* clean Al(111), surface Al atom (bonded to 12 Al; 2.3 Å below the surface's top heavy atom; one of 16 alike): PBEsol ΔSCF on r²SCAN+rVV10 geometries (remark: its lab check passed, but had no case like this) BE(Al 2p3/2) relative to the Fermi edge with single-line experimental calibration 72.63 eV, Al 2p3/2 binding energy shift relative to the substrate peak -0.01 eV
* F-terminated amorphous Al<sub>2</sub>O<sub>3</sub> (7.2 F nm⁻²), surface Al atom (bonded to F and 3 O, and to 2 F of the adsorbate; 3.4 Å below the adsorbate-free surface's top heavy atom) beside intact adsorbed WF6, areal coverage of 0.90 per square nanometer: r²SCAN ΔSCF on r²SCAN+rVV10 geometries (remark: its lab check passed, but had no case like this; one small patch, and a learned potential made the glass; the surface is metastable, as it has a lower form; its calibration, in a metal, may not carry over; a bond of the surface opens) BE(Al 2p3/2) relative to E<sub>vac</sub> of the surface prior to adsorption (single-line experimental calibration) 81.54 eV
* AlN(10-10) with one NH<sub>2</sub> on each surface Al atom and one H on each surface N atom, Al atom (in C2H6Al; bonded to 2 C, and to 2 N of the surface) of the adsorbed product of the step N-H* + AlMe3 → N-AlMe2* + CH4, areal coverage of 1.08 per square nanometer: r²SCAN ΔSCF on r²SCAN+rVV10 geometries (remark: its lab check passed, but had no case like this; its calibration, in a metal, may not carry over; the product may have lower forms) BE(Al 2p3/2) relative to E<sub>vac</sub> of the surface prior to adsorption (single-line experimental calibration) 77.20 eV
* clean (110) surface of RuAl, surface Al atom (bonded to 6 Ru and 2 Al, and to O of the adsorbate; 0.1 Å above the adsorbate-free surface's top heavy atom) beside intact adsorbed acetylacetone (enol), areal coverage of 1.00 per square nanometer: r²SCAN ΔSCF on r²SCAN+rVV10 geometries (remark: its lab check passed, but had no case like this; its calibration, in a metal, may not carry over) BE(Al 2p3/2) relative to the Fermi edge with single-line experimental calibration 72.36 eV
* clean (110) surface of NiAl, surface Al atom (bonded to 6 Ni and 4 Al, and to Cl of the adsorbate; level with the adsorbate-free surface's top heavy atom) beside reacted SiHCl3 (split into Cl2HSi (on Ni) and Cl (on Al and Ni)), areal coverage of 1.08 per square nanometer: RPBE ΔSCF on r²SCAN+rVV10 geometries (remark: its lab check passed, but had no case like this; its calibration, in a metal, may not carry over; other products may be lower) BE(Al 2p3/2) relative to the Fermi edge with single-line experimental calibration 72.97 eV
* α-cristobalite SiO2(101) with 4.9 single silanols per nm², Al atom (bonded to 3 C, and to O of the surface) of intact adsorbed AlMe3, coverage 0.61 per nm²: r²SCAN ΔSCF on r²SCAN+rVV10 geometries (remark: its lab check passed, but had no case like this; its calibration, in a metal, may not carry over) BE(Al 2p3/2) relative to E<sub>vac</sub> of the surface prior to adsorption (single-line experimental calibration) 78.02 eV